scalar-relativistic MP2 gives a pair of neutral Be and Se atoms in vacuum (lowest electronic state found, relative to the separate atoms) (remark: not checked against measurements) an E_int at R = 0.35 Å of 813.0 eV, an E_int at R = 0.4 Å of 594.0 eV, an E_int at R = 0.45 Å of 434.9 eV, an E_int at R = 0.5 Å of 319.8 eV, an E_int at R = 0.6 Å of 179.5 eV and an E_int at R = 0.7 Å of 107.2 eV.
scalar-relativistic ωB97M-V predicts that a pair of neutral As and Re atoms in vacuum (lowest electronic state found, relative to the separate atoms) (remark: not checked against measurements; lacks spin-orbit coupling, which matters here) has an E_int at R = 1.6 Å of 9.710 eV, an E_int at R = 1.8 Å of 1.240 eV, an E_int at R = 2 Å of -1.611 eV and an E_int at R = 2.2 Å of -2.101 eV.
scalar-relativistic PBE0 gives an isolated pair of neutral Mo and Te atoms (lowest electronic state found, relative to the separate atoms) (remark: not checked against measurements) an E_int at R = 1.4 Å of 52.04 eV, an E_int at R = 1.5 Å of 34.44 eV, an E_int at R = 1.6 Å of 21.73 eV, an E_int at R = 1.8 Å of 7.571 eV, an E_int at R = 2 Å of 1.192 eV and an E_int at R = 2.2 Å of -1.498 eV.
scalar-relativistic Hartree-Fock gives a pair of neutral Li and Tl atoms in vacuum (lowest electronic state found, relative to the separate atoms) (remark: not checked against measurements) an E_int at R = 0.4 Å of 782.1 eV, an E_int at R = 0.45 Å of 565.4 eV, an E_int at R = 0.5 Å of 418.8 eV and an E_int at R = 0.6 Å of 245.0 eV.
scalar-relativistic CCSD(T) gives a pair of neutral V and La atoms in vacuum (lowest electronic state found, relative to the separate atoms) (remark: not checked against measurements) an E_int at R = 1.5 Å of 15.03 eV, an E_int at R = 1.6 Å of 8.450 eV, an E_int at R = 2 Å of -0.722 eV and an E_int at R = 2.2 Å of -1.444 eV.
scalar-relativistic CCSD(T) gives a pair of neutral Si and Rh atoms in vacuum (lowest electronic state found, relative to the separate atoms) (remark: not checked against measurements) an E_int at R = 1.1 Å of 57.73 eV, an E_int at R = 1.2 Å of 33.79 eV, an E_int at R = 1.3 Å of 19.03 eV, an E_int at R = 1.4 Å of 9.794 eV, an E_int at R = 1.5 Å of 3.974 eV and an E_int at R = 1.6 Å of 0.326 eV.
scalar-relativistic MP2 gives an isolated pair of neutral Li and Zr atoms (lowest electronic state found, relative to the separate atoms) (remark: not checked against measurements) an E_int at R = 0.35 Å of 768.3 eV, an E_int at R = 0.4 Å of 554.4 eV, an E_int at R = 0.45 Å of 405.1 eV, an E_int at R = 0.5 Å of 300.8 eV, an E_int at R = 0.6 Å of 175.2 eV and an E_int at R = 0.7 Å of 109.0 eV.
scalar-relativistic Hartree-Fock predicts that an isolated pair of neutral B and Ti atoms (lowest electronic state found, relative to the separate atoms) (remark: not checked against measurements) has an E_int at R = 0.35 Å of 729.4 eV, an E_int at R = 0.4 Å of 524.3 eV, an E_int at R = 0.45 Å of 390.3 eV, an E_int at R = 0.5 Å of 297.9 eV, an E_int at R = 0.6 Å of 177.6 eV and an E_int at R = 0.7 Å of 103.2 eV.
scalar-relativistic ωB97M-V predicts that a pair of neutral B and Os atoms in vacuum (lowest electronic state found, relative to the separate atoms) (remark: not checked against measurements) has an E_int at R = 0.5 Å of 589.4 eV and an E_int at R = 0.6 Å of 328.7 eV.
scalar-relativistic Hartree-Fock predicts that an isolated pair of neutral Tc and Ba atoms (lowest electronic state found, relative to the separate atoms) (remark: not checked against measurements) has an E_int at R = 1.4 Å of 51.32 eV, an E_int at R = 1.5 Å of 33.85 eV, an E_int at R = 1.6 Å of 22.55 eV, an E_int at R = 1.8 Å of 10.45 eV, an E_int at R = 2 Å of 5.205 eV and an E_int at R = 2.2 Å of 3.001 eV.
scalar-relativistic r2SCAN gives a pair of neutral Ag and Lu atoms in vacuum (lowest electronic state found, relative to the separate atoms) (remark: not checked against measurements) an E_int at R = 0.9 Å of 379.8 eV, an E_int at R = 1 Å of 230.7 eV, an E_int at R = 1.1 Å of 143.8 eV, an E_int at R = 1.2 Å of 91.22 eV, an E_int at R = 1.3 Å of 58.41 eV and an E_int at R = 1.4 Å of 37.49 eV.
scalar-relativistic Hartree-Fock gives a pair of neutral Ca and Sc atoms in vacuum (lowest electronic state found, relative to the separate atoms) (remark: not checked against measurements) an E_int at R = 1.1 Å of 64.97 eV, an E_int at R = 1.2 Å of 46.26 eV, an E_int at R = 1.3 Å of 33.45 eV, an E_int at R = 1.4 Å of 24.11 eV, an E_int at R = 1.5 Å of 17.50 eV and an E_int at R = 1.6 Å of 12.87 eV.
scalar-relativistic MP2 gives a pair of neutral F and Hg atoms in vacuum (lowest electronic state found, relative to the separate atoms) (remark: not checked against measurements) an E_int at R = 1.2 Å of 30.22 eV, an E_int at R = 1.3 Å of 17.44 eV, an E_int at R = 1.4 Å of 9.492 eV, an E_int at R = 1.5 Å of 4.638 eV, an E_int at R = 1.6 Å of 1.741 eV and an E_int at R = 1.8 Å of -0.830 eV.
scalar-relativistic r2SCAN predicts that a pair of neutral He and As atoms in vacuum (lowest electronic state found, relative to the separate atoms) (remark: not checked against measurements) has an E_int at R = 0.7 Å of 56.68 eV, an E_int at R = 0.8 Å of 34.32 eV, an E_int at R = 0.9 Å of 21.18 eV, an E_int at R = 1 Å of 13.43 eV, an E_int at R = 1.1 Å of 8.842 eV and an E_int at R = 1.2 Å of 6.103 eV.
scalar-relativistic LDA predicts that a pair of neutral He and Lu atoms in vacuum (lowest electronic state found, relative to the separate atoms) (remark: not checked against measurements) has an E_int at R = 0.1 Å of 8863.6 eV, an E_int at R = 0.125 Å of 6075.7 eV, an E_int at R = 0.15 Å of 4363.2 eV, an E_int at R = 0.2 Å of 2432.7 eV, an E_int at R = 0.25 Å of 1469.3 eV and an E_int at R = 0.3 Å of 951.1 eV.
scalar-relativistic PBE0 predicts that a pair of neutral Sb and Te atoms in vacuum (lowest electronic state found, relative to the separate atoms) (remark: not checked against measurements) has an E_int at R = 1.4 Å of 58.21 eV, an E_int at R = 1.5 Å of 38.99 eV, an E_int at R = 1.6 Å of 25.69 eV, an E_int at R = 1.8 Å of 9.824 eV, an E_int at R = 2 Å of 2.130 eV and an E_int at R = 2.2 Å of -1.306 eV.
scalar-relativistic CCSD(T) gives a pair of neutral V and As atoms in vacuum (lowest electronic state found, relative to the separate atoms) (remark: not checked against measurements) an E_int at R = 1.2 Å of 42.53 eV, an E_int at R = 1.3 Å of 26.69 eV, an E_int at R = 1.4 Å of 16.64 eV, an E_int at R = 1.5 Å of 10.07 eV, an E_int at R = 1.6 Å of 5.217 eV and an E_int at R = 1.8 Å of 0.206 eV.
scalar-relativistic r2SCAN gives an isolated pair of neutral Kr and Ir atoms (lowest electronic state found, relative to the separate atoms) (remark: not checked against measurements) an E_int at R = 0.35 Å of 9438.2 eV, an E_int at R = 0.4 Å of 6492.1 eV, an E_int at R = 0.45 Å of 4577.9 eV, an E_int at R = 0.5 Å of 3256.8 eV, an E_int at R = 0.6 Å of 1715.9 eV and an E_int at R = 0.7 Å of 979.7 eV.
scalar-relativistic Hartree-Fock predicts that an isolated pair of neutral Ne and Ca atoms (lowest electronic state found, relative to the separate atoms) (remark: not checked against measurements) has an E_int at R = 1.5 Å of 7.656 eV, an E_int at R = 1.6 Å of 5.120 eV, an E_int at R = 1.8 Å of 2.382 eV, an E_int at R = 2 Å of 1.238 eV, an E_int at R = 2.2 Å of 0.752 eV and an E_int at R = 2.4 Å of 0.521 eV.
scalar-relativistic r2SCAN gives a pair of neutral Ta and Os atoms in vacuum (lowest electronic state found, relative to the separate atoms) (remark: not checked against measurements) an E_int at R = 1 Å of 268.2 eV.
scalar-relativistic r2SCAN gives a pair of neutral Ti and Lu atoms in vacuum (lowest electronic state found, relative to the separate atoms) (remark: not checked against measurements; r2SCAN's free Ti atom has a configuration that isn't the lowest in CCSD(T)) an E_int at R = 1 Å of 126.9 eV, an E_int at R = 1.1 Å of 78.73 eV, an E_int at R = 1.2 Å of 49.57 eV, an E_int at R = 1.3 Å of 31.32 eV, an E_int at R = 1.4 Å of 19.44 eV and an E_int at R = 1.5 Å of 11.89 eV.
scalar-relativistic CCSD(T) predicts that an isolated pair of neutral Fe and Nb atoms (lowest electronic state found, relative to the separate atoms) (remark: not checked against measurements) has an E_int at R = 0.7 Å of 526.6 eV, an E_int at R = 0.8 Å of 288.7 eV, an E_int at R = 0.9 Å of 163.0 eV, an E_int at R = 1 Å of 93.82 eV, an E_int at R = 1.2 Å of 29.83 eV and an E_int at R = 1.4 Å of 7.060 eV.
scalar-relativistic LDA gives a pair of neutral Sb and Pt atoms in vacuum (lowest electronic state found, relative to the separate atoms) (remark: not checked against measurements; lacks spin-orbit coupling, which matters here) an E_int at R = 1.2 Å of 129.2 eV, an E_int at R = 1.3 Å of 81.64 eV, an E_int at R = 1.4 Å of 50.61 eV, an E_int at R = 1.5 Å of 30.08 eV, an E_int at R = 1.6 Å of 16.78 eV and an E_int at R = 1.8 Å of 2.682 eV.
scalar-relativistic PBE0 predicts that a pair of neutral Zn and In atoms in vacuum (lowest electronic state found, relative to the separate atoms) (remark: not checked against measurements) has an E_int at R = 2.2 Å of 0.694 eV, an E_int at R = 2.4 Å of 0.028 eV and an E_int at R = 2.6 Å of -0.240 eV.